First-principles data

r2SCAN+rVV10 predicts that tetragonal (P42/nmc) ZrO2 with Zn on 3.12% of the cation sites and compensating vacancies on 1.56% of the O sites (clamped to the polar phase's (111) plane at +2% biaxial strain, in its own lowest orientation, one quasi-random Zr31ZnO63 cell) (remark: the tetragonal cell is distorted, and is tetragonal only on average) has an effective CN of Zn of 3.9, a d_mean(Zn), bond length of 1.982 Å, an effective CN of Zr of 6.4, a d_mean(Zr), bond length of 2.143 Å, an effective CN of O of 3.2 and a d_mean(O), bond length of 2.140 Å.
r2SCAN+rVV10 gives magnesium-doped wurtzite ZnO (33.3% of cation sites) ((0001) film, -2% biaxial strain, one Zn32Mg16O48 SQS) an effective CN of Zn of 4.0, a d_mean(Zn), bond length of 1.958 Å, an effective CN of Mg of 4.0, a d_mean(Mg), bond length of 1.946 Å, an effective CN of O of 4.0 and a d_mean(O), bond length of 1.954 Å.
r2SCAN+rVV10 predicts that t-phase Hf0.5Zr0.5O2 (P42/nmc) with 9.38% Zn (cation-site basis) and 4.69% compensating O vacancies (O-site basis) (fully relaxed Zr15Hf14Zn3O61 supercell, one special quasi-random structure) (remark: the tetragonal cell is distorted, and is tetragonal only on average) has an effective CN of Zn of 4.1, a d_mean(Zn), bond length of 2.014 Å, an effective CN of Hf of 6.6, a d_mean(Hf), bond length of 2.129 Å, an effective CN of Zr of 6.6 and a d_mean(Zr), bond length of 2.143 Å.